First-principles data

With r2SCAN, we obtain for a slab model of the (110) surface of AgAuCaSr (thickness ~8 Å, Zn replacing the outermost Ag atoms) a work function φ of 2.82 eV.

With LDA, we obtain for the (100) surface of BaZn2Si2 (I4/mmm) (4.4 Å film) a work function φ of 3.32 eV.